Q: What does r2SCAN meta-GGA give for Zr2GeO2 (space group #63)?
A: The mass per unit volume is 6.34 g/cm3, the signed distance to the hull of all other phases (positive above) is 112 meV per atom, the cohesive energy is 6.67 eV atom⁻¹ and the total DOS at the Fermi energy is 0.17 per eV per atom.

Task: estimate the r2SCAN+U+rVV10 result for CrSb2O7 (space group #15) (remark: the magnetic order is undecided).
Answer: largest atomic magnetic moment 2.01 μ_B, magnetisation μ_0M 0.22 T, Fermi-level spin polarization magnitude 100 % and magnetic energy difference ΔE = E_other − E_FM (lowest-energy other order) 2.3 meV per magnetic atom

Q: What does r2SCAN meta-GGA give for BaGdTe2 (space group P63/mmc)?
A: The G is 23 GPa and the Young's modulus E is 58 GPa.

Task: estimate the r2SCAN meta-GGA result for Sr2MnN3 (space group #63) (remark: not an altermagnet).
Answer: spin polarisation of the current along its most favourable direction 0.00 %, maximal altermagnetic spin-splitting energy 0.00 eV and average altermagnetic spin splitting 0.000 eV

Q: What does r2SCAN, harmonic give for BeAl2O4 (space group Fd-3m)?
A: The lowest zone-center optical phonon frequency from r2SCAN (imaginary modes shown as negative) is 255 cm-1, the highest zone-centre mode frequency from r²SCAN, neglecting LO–TO splitting is 756 cm-1, the lowest wavenumber of the cell-doubling phonons calculated with r2SCAN (negative if imaginary) is 190 cm-1, the r2SCAN imaginary soft-mode frequency (most negative value, 0 if none) is 0 cm-1, the max. phonon freq. (r2SCAN) is 930 cm-1 and the mode-averaged phonon frequency ω_avg from the r2SCAN meta-GGA is 525 cm-1.

Task: estimate the HSE06 hybrid DFT result for CsTaS4 (space group #4).
Answer: average volume per atom 34.4 Å3/atom

Q: What does r2SCAN+rVV10 give for Cr2SnBi4 (space group #156)?
A: The largest atomic magnetic moment is 3.41 μ_B, the magnetisation μ_0M is 0.00 T, the Fermi-level spin polarization magnitude is 9 % and the magnetic energy difference ΔE = E_other − E_FM (lowest-energy other order) is -245 meV per magnetic atom.

Task: estimate the r2SCAN+rVV10 result for AgGaNb2S5 (space group #6).
Answer: calculated electronic band gap 0.00 eV

Q: What does r2SCAN+rVV10 give for LaTiSbS6 (space group #36)?
A: The mass per unit volume is 4.03 g/cm3, the signed distance to the hull of all other phases (positive above) is 133 meV per atom and the cohesive energy is 4.57 eV atom⁻¹.

Q: What does r2SCAN+rVV10 give for CuZnCoFeS4 (space group #82)?
A: The net spin moment is 0.25 Bohr magnetons per atom.

Q: What does r2SCAN meta-GGA give for NbRuIn2Sn3 (space group #47)?
A: The formation energy per atom is 0.07 eV atom⁻¹.

Q: What does r2SCAN+U give for Cu3O4 (space group I41/amd)?
A: The mass per unit volume is 6.15 g/cm3.